GGA-PBE predicts that the (110) surface of ScAg2Al (Fm-3m) (4.6 Å film) has a WF of 3.5 eV.